First-principles data

formula  symmetry  method  result
monoclinic Y<sub>2</sub>Ni<sub>2</sub>Zn  C2/c, No. 15  r²SCAN  elastic constant C<sub>44</sub> 25.4 GPa; elastic constant C<sub>55</sub> 39.7 GPa; elastic constant C<sub>66</sub> 30.4 GPa; elastic constant C<sub>15</sub> -11.3 GPa; elastic constant C<sub>25</sub> 8.7 GPa; elastic constant C<sub>35</sub> 0.7 GPa
La8Rh5Ir  I-4  r²SCAN  elastic constant C<sub>11</sub> 97.8 GPa; elastic constant C<sub>12</sub> 45.2 GPa; elastic constant C<sub>13</sub> 45.3 GPa; elastic constant C<sub>33</sub> 95.5 GPa; elastic constant C<sub>44</sub> 13.9 GPa; elastic constant C<sub>66</sub> 14.5 GPa